Simulation summary

Q: What does r2SCAN+rVV10 give for AlCl3 adsorbed on TiN(111), with a full layer of F in the places of the next N (coverage 1.08 per nm², intact) (remark: an idealized termination; at best metastable, as a reacted form is lower in r2SCAN+rVV10)?
A: The shortest Al_ads–F_surf bond distance is 1.94 angstrom and the largest Al-Cl bond length change, adsorbed minus free molecule is 0.030 angstrom.

Q: What does r2SCAN+rVV10 give for Si(100)-(2×1) with one F on each dimer atom, with adsorbed AlMe2Cl (undissociated, 0.85 molecules/nm²) (remark: at best metastable, as a reacted form is lower in r2SCAN+rVV10)?
A: The shortest Al_ads–F_surf bond distance is 1.96 angstrom and the largest Al-Cl bond length change, adsorbed minus free molecule is 0.090 angstrom.